DFT results

Compound; System; Theory; Remark; Result
short-circuited Pt(001)/PbTiO3(001)/Pt(001) capacitor with a tetragonal P4mm film; 9 cation planes thick, ending in TiO2, fcc Pt strained to fit the film, abrupt single-domain model, at the interface that the polarization points away from; r2SCAN+rVV10; not checked against measurements; "interfacial separation (outermost film cations to first electrode plane) 2.30 angstrom; electrode rumpling (first atomic layer) 0.00 angstrom; total Bader charge in the interface-side half of the electrode slab 1.25 e/nm²; average Bader charge of the film's outermost O atoms -1.10 e; furthest extent of the film's oxygen beyond its last cation layer towards the electrode 0.22 angstrom"
monoclinic zirconium oxide; Pb-on-Zr substitution (Pb_Zr), charge -2, atom: Pb with 7 O at 2.26 to 2.56 Å, part of the defect; r2SCAN ΔSCF; "such values missed their lab check, which had only other elements; the frozen core may make Pb's shifts too large"; "Pb 4f core-level shift with respect to Pb_Zr in the 0 charge state -1.59 eV; Pb 4f BE shift due to initial-state effects, relative to the Pb-on-Zr defect at q = 0 -1.83 eV; final-state contribution to the Pb 4f core-level shift relative to Pb on the Zr site in charge state 0 0.24 eV"